Computed values

formula & space group & system & theory & remark & result \\
\hline
BiCrF6 & R-3 & - & AM05 & - & largest spin moment on one atom 2.360 μB \\
TiSn$_2$PtS$_8$ & P2/m & neutral hydrogen interstitial, 24-atom supercell, referenced to the pure elements & r2SCAN+D3(BJ) & - & formation energy 0.16 eV \\
K$_3$Na$_3$BiSb & Cm & - & DFT-PBEsol & - & energy of mixing from K3Na3Bi2 and K3Na3Sb2 in the P3m1 structure 0.746 meV/atom \\
Sc$_3$HfSn$_2$C$_2$ & P3m1 & neutral antisite scandium on the hafnium sublattice, 32-atom supercell, referenced to the pure elements & PET-OMat-S (machine-learned potential) & - & formation energy 0.26 eV \\
Ta$_3$NbC$_2$N$_2$ & P3m1 & neutral nitrogen monovacancy (next to 1 Nb and 3 Ta), 32 atoms per supercell & DFT (LDA) & - & density of states within about 0.4 eV of the Fermi level 0.505 states/eV per atom \\
ordered Ba$_{0.5}$Sr$_{0.125}$Ca$_{0.375}$ & P4/mmm & neutral interstitial strontium, 32 atoms per supercell & r2SCAN+D3(BJ) & - & density of states within about 0.4 eV of the Fermi level 1.436 states/eV per atom \\
AlGaPAs & I$\bar{4}$m2 & - & MACE-MPA-0 (machine-learned potential) & - & volume 17.6 Å³ per atom \\
InGa$_5$P$_4$As$_2$ & C222 & silicon atom occupying a gallium lattice site (site 1 of 3), 1 out of 10 & DFT-PBEsol & doubtful & substitution energy 1.24 eV \\
Zr6MoAg & C2/m & (100) surface, 7.0 Å film & r2SCAN+SOC & - & work function 3.86 eV \\
Cu$_2$ZnSiS$_3$Se & Cm & (010) surface, 14.8 Å slab & DFT-PBEsol & - & electron affinity 4.09 eV \\
Cd$_3$ZnS$_3$Se & Cm & (010) surface, 10.2 Å slab & r2SCAN+D3(BJ) & - & ionization potential 6.18 eV \\
L12 Pt$_3$Al & - & titanium atom occupying a platinum lattice site, Ti doping level: 16.7% & MS-PBEl & - & density of states within about 0.4 eV of the Fermi level 0.685 states/eV per atom \\
Au$_2$SnBi & Pmmn & (100) surface, 8.8 Å slab & HISS+SOC & - & work function 4.46 eV \\
PdNi$_2$Zn$_3$ & P4/mmm & - & DFT-HSE06 & - & theoretical band gap 0.00 eV \\
Ba$_2$AuIn$_3$Al$_4$ & P$\bar{4}$m2 & - & vdW-DF3-opt1 & doubtful: it includes the strain energy of another functional's geometry & formation energy -0.39 eV per atom \\
ordered Sn$_{0.1875}$Ge$_{0.1875}$Si$_{0.625}$ & Cm & arsenic atom occupying a germanium lattice site (site 1 of 3), 1 out of 6 & DFT-r2SCAN & - & lattice constant a 14.93 Å; lattice constant b 4.040 Å; lattice constant c 13.78 Å; mean distance from the doped site to its 4 nearest neighbours 2.533 Å; change in volume per atom 0.043 % \\
LuPdPb & P$\bar{6}$2m & - & DFT-PBEsol & - & density of states within about 0.4 eV of the Fermi level 0.358 states/eV per atom \\
BaAg$_3$In & I4mm & (100) surface, 10.0 Å slab & r2SCAN+SOC & doubtful: it includes the strain energy of another functional's geometry & surface energy 0.67 J/m² \\
NbMo$_2$Se$_4$Te$_2$ & Cm & 2D form, 1-layer & vdW-DF & - & density of states within about 0.2 eV of the Fermi level 0.524 states/eV per atom \\
bismuth oxytelluride (Bi$_2$O$_2$Te) & I4/mmm & bromine atom occupying a tellurium lattice site, 1 out of 5 & DFT-r2SCAN & - & lattice constant a 4.000 Å; lattice constant c 12.72 Å; mean distance from the doped site to its 22 nearest neighbours 3.755 Å; change in volume per atom 0.003 % \\
Y$_2$AuIn$_8$ & Cmmm & - & SG4 & - & density of states within about 0.4 eV of the Fermi level 0.412 states/eV per atom \\
Ta$_5$Mo$_2$ & I4/mmm & (100) surface, 6.4 Å slab & DFT-r2SCAN & - & surface energy 3.22 J/m² \\
Hf2FeCu & Fm-3m & neutral Cu-on-Hf antisite, 32-atom cell & DFT-PBEsol & - & density of states within about 0.4 eV of the Fermi level 0.723 states/eV per atom; spin polarisation near the Fermi level 4.10 %; net spin moment of the cell 1.137 μB; largest spin moment on one atom 0.339 μB \\
Ca4Fe4P4CN3 & I4mm & - & DFT-HSE06 & - & volume 13.4 Å³ per atom \\
VSnS$_4$ & Imma & neutral vanadium monovacancy, 36 atoms per supercell & PBEsol+DMFT & - & largest lasting moment of a d shell in the paramagnet 0.814 μB; largest instantaneous moment of a d shell 1.827 μB \\
In$_2$Ga$_3$P$_4$As & Imm2 & - & DFT-PBEsol & - & longitudinal speed of sound in a polycrystal 5.234 km/s; transverse speed of sound in a polycrystal 2.957 km/s; elastic Debye temperature 346.1 K \\
MgHfAs$_2$ & - & (11$\bar{2}$0) slab, ca. 8 Å thick, in the ordered crystal's own setting, outermost As sites occupied by Bi & DFT-r2SCAN & - & density of states within about 0.2 eV of the Fermi level 0.318 states/eV per atom \\
ZnGaAsS & R3m & (11$\bar{2}$0) surface, 17.6 Å slab & sX-LDA & - & theoretical band gap 1.85 eV \\
TaCo & P6$_3$/mmc & neutral antisite cobalt on the tantalum sublattice (16-fold site), 36 atoms per supercell & DFT-HSE06 & - & density of states within about 0.4 eV of the Fermi level 0.757 states/eV per atom \\
SrSO3 & P21/m & (010) surface, 7.9 Å film & DFT-r2SCAN & - & theoretical band gap 4.55 eV \\
Mn2CoAl2B2 & Cmmm & (100) surface, 7.1 Å film & r2SCAN+rVV10 & - & density of states within about 0.2 eV of the Fermi level 0.473 states/eV per atom; spin polarisation near the Fermi level -11.42 %; largest spin moment on one atom 3.322 μB \\
CsUCuS$_3$ & Cmcm & nitrogen atom occupying a sulfur lattice site (6-fold site), 1 out of 18 & SevenNet-0 (machine-learned potential) & - & substitution energy 1.24 eV \\